First-principles data

According to r2SCAN-L, Se substituting for Sb in Al4As3Sb (space group I-42m) (1 in 4) has a substitutional energy of -0.04 eV. According to HSE06, Te-site S (site 1 of 3) in ordered Hg0.25Zn0.75Te (space group Pmn21) (1 out of 16) (remark: doubtful: it includes the strain energy of another functional's geometry) has a substitutional energy of -0.19 eV. At the HSE06 level, Mo-site Pb in Mo-Ru-Ni compound MoRu2Ni2 (space group I4mm) (1 out of 5) shows a substitutional energy of 1.42 eV. According to PET-OMat-S (machine-learned potential), Ni substituting for V in A15 V3Si (space group Pm-3n) (1 in 24) has a substitutional energy of 0.23 eV.